First-principles data

orthorhombic GeSi5 (space group Imm2), -1.5% uniaxial strain along [010] by r2SCAN => a 3.875 Å, unit-cell parameter b 11.44 Å, c 5.499 Å, crystallographic density Dx 2.904 g/cm^3, mean distance to the closest neighbouring atom 2.349 Å, minimum first-shell distance around Ge 2.390 Å
tetragonal HfTiMoPd (space group P4mm) by r2SCAN => a 3.250 Å, c 6.390 Å, crystallographic density Dx 10.55 g/cm^3, mean distance to the closest neighbouring atom 2.765 Å
tetragonal SrMg6In2 (space group P4/mmm) by PBEsol (remark: doubtful: the k-mesh, or the interpolation on it, may be too coarse) => a 4.638 Å, c 10.61 Å
trigonal RbCdInBr6 (space group P312) by r2SCAN => a 7.069 Å, c 7.684 Å, crystallographic density Dx 3.955 g/cm^3, mean distance to the closest neighbouring atom 2.792 Å